compound  space group  theory  net magnetization [μB per atom]
orthorhombic Tl4HgSe3  Ibam, #72  r2SCAN+rVV10  0.00